Within RPBE on rescaled r2SCAN geometries, an added argon atom in amorphous Ti₃₅Al₁₅N₅₀ (in one cell, at the highest saddle of the easiest endless path, with nearby atoms Ti 2.41, Ti 2.49, Ti 2.60, N 2.64, N 2.66, Ti 2.66, N 2.72, N 2.76, Ti 2.84 Å away, without zero-point energy) (remark: not checked against measurements; an unconverged hop may be higher; for H in metallic glasses such barriers are mostly above the measured ones; a learned potential made the glass) is found to have an activation energy of permeation (per atom, from Ar gas) of 7.46 eV.
an added nitrogen atom in amorphous Ta₅₀N₃₂O₁₈ (saddle point that sets the percolation threshold energy in one cell, nearby Ta at 2.01, 2.02 and 2.10 Å, not ZPE-corrected) was studied in RPBE on rescaled r2SCAN geometries (remark: not checked against measurements; a cell of the glass isn't fully settled; the settled glass's own saddles weren't calculated, which makes the barrier unsure; exchange with the host's own atoms wasn't searched, and may be easier; for H in metallic glasses such barriers are mostly above the measured ones; a learned potential made the glass), where its activation energy of permeation (per atom, from N2 gas) equals 0.54 eV.
an added helium atom in amorphous TiN (in one cell, at the highest saddle of the easiest endless path, with nearby atoms N 1.96, N 2.01, N 2.13, Ti 2.14, Ti 2.16, Ti 2.17 Å away, without zero-point energy) was studied in PBEsol on rescaled r2SCAN geometries (remark: not checked against measurements; for H in metallic glasses such barriers are mostly above the measured ones; a learned potential made the glass), where its activation energy of permeation (per atom, from He gas) equals 2.67 eV and its activation energy of diffusion equals 2.09 eV.
Within r²SCAN, an added helium atom in amorphous Ta₂N (in one cell, at the highest saddle of the easiest endless path, with nearby atoms Ta 1.91, Ta 1.95, N 2.13, Ta 2.21 Å away, without zero-point energy) (remark: not checked against measurements; a cell of the glass isn't fully settled; the settled glass's own saddles weren't calculated, which makes the barrier unsure; for H in metallic glasses such barriers are mostly above the measured ones; a learned potential made the glass) is found to have an activation energy of permeation (per atom, from He gas) of 4.14 eV and an activation energy of diffusion of 2.91 eV.
an added carbon atom in amorphous Ta₅₀N₃₂O₁₈ (in one cell, at the highest saddle of the easiest endless path, with nearby atoms Ta 2.02, Ta 2.03, Ta 2.16, Ta 2.20 Å away, without zero-point energy) was studied in PBEsol on rescaled r2SCAN geometries (remark: not checked against measurements; a cell of the glass isn't fully settled; the settled glass's own saddles weren't calculated, which makes the barrier unsure; for H in metallic glasses such barriers are mostly above the measured ones; a learned potential made the glass), where its activation energy of permeation (per atom, from diamond) equals 2.16 eV.
an extra Ar atom in amorphous Ta4N5 (mean over cells, without zero-point energy) was studied in RPBE on rescaled r2SCAN geometries (remark: not checked against measurements; a cell of the glass isn't fully settled; the settled glass's own saddles weren't calculated, which makes the barrier unsure; leaves out a cell with no converged saddle; for H in metallic glasses such barriers are mostly above the measured ones; a learned potential made the glass), where its activation energy of permeation (per atom, from Ar gas) equals 8.05 eV.